Computed values

Within r2SCAN+rVV10, monoclinic Cs12Br13 [P2/m] is found to have a V/N of 41.0 A^3/atom.